formula & case & method & remark & initial-state O 1s binding-energy shift (relative to its element's mean in the defect-free film) [eV] & initial-state O 1s binding-energy shift (relative to the same atom without the defect) [eV] \\
\hline
low-density a-InGaZnO4 (ρ = 5.53 g/cm³) & O atom (bonded to 1 In, 1 Ga and 1 Zn; to 1 In, 1 Ga and 2 Zn without the defect; 2.84 Å from the defect) at an O vacancy holding one H (charge +1; as H on metal; the missing O was bonded to 2 In and 1 Ga; nearest metals In at 2.0 Å, In at 2.2 Å, Ga at 2.9 Å, Ga at 3.1 Å and Zn at 3.2 Å) & r2SCAN & not checked against measurements; a learned potential made the glass; without the cell's charged background, about 0.2 eV higher per unit of positive charge; with the core hole its sign may differ & 0.09 & -0.06 \\